Crystal; Symmetry; Case; experiment; Theory; Remark; Calculated direct band gap [eV]
Ag3AsSe3; R3c; +2.25% equibiaxial strain in (0001), other strain components zero; -; PBE+D3(BJ); -; 0.922
rutile tin(IV) oxide; P4_2/mnm; -; band gap 3.47 eV (298 K); PBEsol; doubtful; 1.005